SrPbZr$_2$O$_6$ (strontium lead zirconium oxide) [Pmm2, #25], at 2.5 GPa by PBE => longest center-to-vertex distance in the Sr coordination polyhedron 2.834 angstrom, relative volume variation -1.952 %
Sr-Ti-Pt-Ga compound SrTiPt$_2$Ga$_2$ [Imm2, #44], at 1 GPa by PBE => longest center-to-vertex distance in the Sr coordination polyhedron 3.824 angstrom, relative volume variation -1.181 %